Crystal & Symmetry & System & Functional & ΔHf [eV/atom] \\
\hline
titanium molybdenum nitride (Ti3MoN5) & Amm2, No. 38 & - & r2SCAN & -1.4 \\
barium strontium gallium selenide (BaSrGa2Se5) & P6_3/m, No. 176 & - & r2SCAN & -1.3 \\
titanium ruthenium oxide (TiRu2O7) & C222_1, No. 20 & - & r2SCAN+rVV10 & -1.8 \\
intermetallic CuBi2 & P-3m1, No. 164 & no spin & optB86b-vdW & 0.1 \\
alpha-CF4 & C2/c & - & optB86b-vdW & -1.9 \\
CrRe2O2F7 & C2/c, No. 15 & - & r2SCAN+U & -2.3 \\
K2Ru2O3(PO4)2 & R32, No. 155 & - & HSE06 & -1.7 \\
Cu3PSe2S2 & Pmn21 & - & r2SCAN & -0.3 \\
gallium boride (Ga7B3) & P-3, No. 147 & - & r2SCAN & 0.2 \\
Ni3GaAs3 & Pmn21 & - & r2SCAN+rVV10 & -0.3 \\
yttrium tantalum fluoride (YTaF8) & P-1, No. 2 & - & r2SCAN+rVV10 & -3.9 \\
Tl2CoF6 & F-43m & - & r2SCAN & -2.0 \\